DFT results

We ran r2SCAN+SOC on chalcopyrite AgGaS2 and found that its 900 K conductivity-to-relaxation-time ratio (undoped) is 0.00049 ×10¹⁸ per Ω m s.
We ran r2SCAN+SOC on VP2 (space group No. 12) (remark: The undoped crystal's own electrons and holes change the coefficient by 10 μV/K or more up to 10²¹ per cm³ at 300 K, up to 10²¹ at 600 K and up to 10²¹ at 900 K, and the second set's often at heavier doping and lower temperature too. Those values, of which some even have their sign reversed, hang on the overlap, and on giving electrons and holes the same relaxation time. r2SCAN can close a real gap. HSE06 gives these bands no gap) and found that its intrinsic σ/τ along the most conductive axis at 300 K is 54 ×10¹⁸ per Ω m s, its intrinsic σ/τ along the most conductive axis at 600 K is 63 ×10¹⁸ per Ω m s, its intrinsic σ/τ along the most conductive axis at 900 K is 72 ×10¹⁸ per Ω m s, its second-highest principal conductivity over scattering time at 300 K without doping is 18 ×10¹⁸ per Ω m s, its second-highest principal conductivity over scattering time at 600 K without doping is 25 ×10¹⁸ per Ω m s and its second-highest principal conductivity over scattering time at 900 K without doping is 33 ×10¹⁸ per Ω m s.